First-principles data

crystal	symmetry	theory	remark	energy of mixing ΔE_mix (reference states: CsSrCl3 and CsBaCl3, both in space group P4/mbm) [meV per atom]
Cs2BaSrCl6	P4/m, No. 83	rSCAN	doubtful: it includes the strain energy of another functional's geometry	5.170